Computed values

* HfZr3S4Se4 (P1), neutral vacant Zr site (Vac_Zr) (site 3 of 3), 24-atom host supercell, chemical potentials taken from the elemental phases: rVV10 (remark: doubtful: it relaxed to a cell whose proportions differ from the given one's by over 8%) formation energy E_f 6.38 eV
* yttrium triiodide (R-3), two-dimensional crystal, 1-layer-thick film: HSE12s computed Eg 4.08 eV
* Cs2ZrBr5I (I4mm), neutral vacant I site (Vac_I), 36-atom host supercell, chemical potentials taken from the elemental phases: DFT-HSE06 (remark: doubtful: it includes the strain energy of another functional's geometry) formation energy E_f 2.45 eV
* SrPtZn (Pnma), Cd incorporated on the Zn sublattice (Cd_Zn), dopant: Cd, 12.5%: DFT-r2SCAN density of states N(E) averaged over approximately EF ± 0.4 eV 0.316 states/eV per atom
* HfSn3S2Se6 (P2/m), P incorporated on the S sublattice (P_S), site fraction 1/4: rVV10 ΔE_sub 1.87 eV
* calcium titanium trioxide (R-3), neutral native O interstitial (O_i), 40-atom host supercell, chemical potentials taken from the elemental phases: DFT-HSE06 formation energy E_f 1.35 eV
* ordered GaAs0.4Sb0.6(100) surface (I-4m2), thickness t = 8.4 Å: DFT-HSE06 ionization energy 4.92 eV
* CoB2SnO6 (R-3), N incorporated on the O sublattice (N_O), site fraction 1/18: GW (G0W0@r2SCAN) (remark: doubtful) computed largest Eg near the Fermi energy 2.422 eV
* Na2BaSiSe4 (I-42m): r2SCAN+SOC hole effective mass mh* harmonically averaged over directions 1.024 m_e
* WMo10(100) surface (C2/m), thickness t = 14.3 Å: SOGGA WF 4.32 eV
* Ta4In(100) surface (C2/m), thickness t = 6.8 Å: DFT-PBEsol (remark: doubtful: the cells may differ in a second way, such as a distortion that only some of them made, so their differences needn't come from the stated change) density of states N(E) averaged over approximately EF ± 0.2 eV 1.417 states/eV per atom
* Sc7NiBr12 (R-3), neutral vacant Br site (Vac_Br) (site 2 of 2), cell size N_atoms = 40: r2SCAN0 net spin magnetisation per cell 3 μB, largest single-site spin moment (m_max) 0.778 μB